{"compound": "interstitial hydrogen in low-density amorphous InGaZnO₄ (4.75 g/cm³)", "system": "site-averaged", "method": "DD-PBE0", "remark": "a learned potential made the glass; not checked against measurements; in r2SCAN it would probably ionise first at some sites", "lowest single-hop barrier (charge -1, H moves among the metals) [eV]": 0.73}
{"compound": "H at an interstitial site in amorphous In-Zn oxide (In:Zn = 2:1 at. ratio)", "system": "site-averaged", "method": "HSE06 hybrid DFT", "remark": "a learned potential made the glass; not checked against measurements", "lowest single-hop barrier (charge +1, the proton moves to another O) [eV]": 0.74}
{"compound": "an O vacancy in amorphous In-Ga-Zn oxide (In:Ga:Zn = 2:3:1)", "system": "mean over 10 sites with 1 In + 2 Ga around the O site", "method": "HSE06 hybrid DFT", "remark": "a learned potential made the glass; not checked against measurements", "lowest single-hop barrier (charge +2, the vacancy moves) [eV]": 0.70}
{"compound": "one H sitting in an O vacancy of amorphous In-Zn oxide having In:Zn = 5:1", "system": "mean over the 3 sites having 3 In and 1 Zn as neighbours", "method": "HSE06 hybrid DFT", "remark": "a learned potential made the glass; not checked against measurements; in r2SCAN it would probably ionise first at some sites", "lowest single-hop barrier (charge +1, from H on metal to a hydroxyl) [eV]": 1.04}